Crystal, Case, Functional, Remark, Result
a free-standing (001) film of 8 cation layers cut from monoclinic (P21/c) HfO2, "in-plane lattice relaxed, with areas as cut, bare", r2SCAN+rVV10, not checked against measurements, ⟨d_bond⟩ in cation layer 1 from the surface (both faces averaged) 2.048 angstrom; ⟨d_bond⟩ in cation layer 2 from the surface (both faces averaged) 2.108 angstrom; ⟨d_bond⟩ in cation layer 3 from the surface (both faces averaged) 2.112 angstrom; ⟨d_bond⟩ in cation layer 4 from the surface (both faces averaged) 2.115 angstrom
a free-standing (101) film of 8 cation layers cut from polar orthorhombic (Pca21) Hf0.5Zr0.5O2, "polar axis c, Hf and Zr in alternate planes, with 2 H2O taken up on each face per 37 Å² cell", r2SCAN+rVV10, not checked against measurements; it may have no barrier to the lower form; only metastable, avg. bond length (cation layer no. 1 from the +P surface) 2.111 angstrom; avg. bond length (cation layer no. 2 from the +P surface) 2.126 angstrom; avg. bond length (cation layer no. 3 from the +P surface) 2.132 angstrom; avg. bond length (cation layer no. 4 from the +P surface) 2.127 angstrom; avg. bond length (cation layer no. 5 from the +P surface) 2.130 angstrom; avg. bond length (cation layer no. 6 from the +P surface) 2.120 angstrom
a free-standing (101) film of 5 cation layers cut from tetragonal (P42/nmc) ZrO2, "indexed on a 3.6 × 3.6 × 5.2 Å cell, at -1.5% biaxial strain, bare", r2SCAN+rVV10, not checked against measurements, ⟨d_bond⟩ in cation layer 1 from the surface (both faces averaged) 2.166 angstrom; ⟨d_bond⟩ in cation layer 2 from the surface (both faces averaged) 2.163 angstrom; ⟨d_bond⟩ in cation layer 3 from the surface (both faces averaged) 2.162 angstrom